Computed values

NTa (P6̄2m, #189), migration of the bromine interstitial, kick-out configuration with Br in place of N at the energy minimum, transport along the fastest axis [001] / PBEsol + harmonic transition-state theory on rescaled r2SCAN geometries and vibrations (remark: not checked against measurements; the small cell strains the interstitial, raising its energy; the small cell strains the saddle, raising its energy; one saddle of the network is mostly a move of host atoms, with an assumed prefactor; a lower path may have been missed; most of the impurity would be trapped at vacancies, so a measured diffusivity would be lower) / base-10 logarithm of the diffusivity D (m²/s) at 100 °C: -54.8 / base-10 logarithm of the diffusivity D (m²/s) at 400 °C: -33.1 / base-10 logarithm of the diffusivity D (m²/s) at 800 °C: -23.1 / activation energy for diffusion from the Arrhenius slope at 400 °C: 3.59 eV / log10 of the diffusion pre-exponential factor D_0 (m²/s) at 400 °C: -6.2
Ni2Si (Pnma), S migration by the interstitial mechanism, in the slowest direction, along [001] / RPBE + harmonic transition-state theory on rescaled r2SCAN geometries and vibrations (remark: not checked against measurements; the small cell strains the interstitial, raising its energy; the small cell strains the saddle, raising its energy; an unconverged hop may be higher; most of the impurity would be trapped at vacancies, so a measured diffusivity would be lower) / base-10 logarithm of the diffusivity D (m²/s) at 100 °C: -13.1 / base-10 logarithm of the diffusivity D (m²/s) at 400 °C: -10.4 / base-10 logarithm of the diffusivity D (m²/s) at 800 °C: -9.2 / activation energy for diffusion from the Arrhenius slope at 400 °C: 0.44 eV / log10 of the diffusion pre-exponential factor D_0 (m²/s) at 400 °C: -7.1